## AlH3 adsorbed on RuAl(110) exposing both Al and Ru atoms
rev-vdW-DF2 results
remark: this method missed its lab check
adsorption energy (negative if bound): -3.89 eV
formation energy (against Al(s) and H2(g)): -2.51 eV